Calculated properties

- BaMn2OTe2 (space group Imm2): DFT-r2SCAN spin-phonon shift at Γ 24 cm⁻¹, lowest optical vibration at Γ in either order 62 cm⁻¹